Computed values

compound  system  functional  remark  result
aqueous Si(OSiH3)F2-OSiH3 + H2F3⁻ reaction (Si–O cleavage, SiO2 cluster model)  3 additional explicit H₂O, etchant at 1 mol L⁻¹, associative reaction path  PBE0-D3(BJ)/SMD//B3LYP-D4  this method missed its lab check  free energy of adduct intermediate IM3 with respect to the isolated reactants at 25 °C 11.9 kJ mol⁻¹
OH⁻-mediated Si–O bond scission in aqueous SiF3-OSn(OH)3 (a molecular model of tin silicate)  3 additional explicit H₂O, etchant at 1 mol L⁻¹, associative reaction path  r2SCAN-D4/SMD//B3LYP-D4  this method missed its lab check; includes the metal's uptake of water; the metal may hold too few waters; forms with a further bridge, which can be much lower, were left out  free energy of adduct intermediate IM3 with respect to the isolated reactants at 25 °C -110.5 kJ mol⁻¹; Gibbs free energy of the fourth intermediate (adduct) relative to the separated reactants at 25 °C -109.7 kJ mol⁻¹; G(TS5, Si–O cleavage) − G(separated reactants) at 25 °C -83.9 kJ mol⁻¹; product-complex free energy at 25 °C, referenced to the free reactants -106.8 kJ mol⁻¹
the aqueous cleavage of the Ta-O bond of TaO(OH)2-OTaO(OH)2 (a cluster model of Ta2O5) by HF2⁻  3 further explicit waters, etchant at 1 mol/L, a path on which the metal first binds the new group  LC-ωPBE-D3(BJ)/SMD//B3LYP-D4  this method missed its lab check; includes the metal's uptake of water; the metal may hold too few waters; forms with a further bridge, which can be much lower, were left out  relative Gibbs energy of IM3 (bond unbroken, new non-aqua ligand on the metal center, separated reactants = 0, 25 °C) -156.8 kJ mol⁻¹; ΔG(isolated reactants → TS4 with 2 H transfers) at 25 °C -103.4 kJ mol⁻¹; ΔG(INT4) vs. separated reactants, bond intact and a new non-water ligand on the metal, 25 °C -130.3 kJ mol⁻¹; G(TS5, Ta–O cleavage) − G(separated reactants) at 25 °C -89.3 kJ mol⁻¹; product-complex free energy at 25 °C, referenced to the free reactants -129.4 kJ mol⁻¹
reaction of NH2OH, via its O atom, with the SiO2 cluster model SiF3-OSiH3 that breaks the Si–O bond in aqueous solution  3 additional explicit H₂O, etchant at 1 mol L⁻¹, associative reaction path  ωB97M-V/C-PCM//B3LYP-D4  this method missed its lab check  free energy of adduct intermediate IM3 with respect to the isolated reactants at 25 °C -4.5 kJ mol⁻¹; Gibbs free energy of the fourth intermediate (adduct) relative to the separated reactants at 25 °C 30.6 kJ mol⁻¹; free energy of intermediate 5 (adduct) at 25 °C with respect to the separated reactants 18.1 kJ mol⁻¹; free energy of the sixth transition state (Si-O bond breaking) relative to the isolated reactants at 25 °C 28.6 kJ mol⁻¹; product-complex free energy at 25 °C, referenced to the free reactants -1.3 kJ mol⁻¹
H3PO4-mediated Si–O bond hydrolysis in Si(OH)3–OSiH3 (SiO2 cluster model) in water  3 additional explicit H₂O, etchant at 1 mol L⁻¹, associative reaction path  PBE0-D3(BJ)/SMD//B3LYP-D4  this method missed its lab check  free energy of adduct intermediate IM3 with respect to the isolated reactants at 25 °C 67.3 kJ mol⁻¹
Si–O bond cleavage in the low-k organosilicate cluster model Si(CH3)(OH)2–OSi(OH)3 by HF2⁻ with NH4⁺ in aqueous solution  3 extra explicit H2O, [preassociated etchant] = 1 M, associative mechanism  ωB97M-V/C-PCM//B3LYP-D4  this method missed its lab check  free energy of adduct intermediate IM3 with respect to the isolated reactants at 25 °C 48.3 kJ mol⁻¹; product-complex free energy at 25 °C, referenced to the free reactants 10.1 kJ mol⁻¹